{"formula": "Hf5PtZn4", "sg": "P4/mmm", "case": "(101) surface, 12.9 Å film", "xc": "LDA", "density of states within about 0.2 eV of the Fermi level [states/eV per atom]": 0.761}
{"formula": "Ta3MnRu2", "sg": "P4/mmm", "case": "(110) slab, 6.4 Å film", "xc": "r²SCAN", "surface energy [J/m2]": 2.69}